Calculated properties

crystal & space group & case & measured & theory & remark & surface energy γ [J m-2] \\
\hline
RhAl3 & Pm-3m & (111) surface, 17.7 Å film & - & LDA & doubtful: it includes the strain energy of another functional's geometry & 0.85 \\
MgZnHF3(110) & Cmcm & film 4.5 angstroms in thickness & - & PBE & doubtful: it includes the strain energy of another functional's geometry & 0.54 \\
face-centered cubic Ti(001) & - & film 10.1 angstroms in thickness & Ti (phase not stated): mean surface energy = 1.7 J/m² (high temperature, printed temperature unit doubtful) & revPBE & - & 1.51 \\
B3NP2(100) & Imm2 & film 9.0 angstroms in thickness & - & r2SCAN & - & 1.14 \\